Calculated properties

According to LC-ωPBE-D3(BJ)/SMD//B3LYP-D4 with no outer waters, the complex-formation step [Ru(NO₃)(H₂O)₅]⁺ + NO₃⁻ → [Ru(NO₃)₂(H₂O)₄] + H₂O in aqueous medium (ligand, in any protonation state: nitrate) (remark: the same calculation in ωB97M-V/SMD missed its lab check; the method's mean absolute error on like measurements is 10.4 log units) has a log10 K_assoc at T = 25 °C of 0.8.